First-principles data

Q: What does DFT-PBEsol give for Hf4Bi5Sb3 (Fmm2, No. 42)?
A: The energy of mixing from HfSb2 and HfBi2 in the P4/nmm structure is 4.377 meV/atom.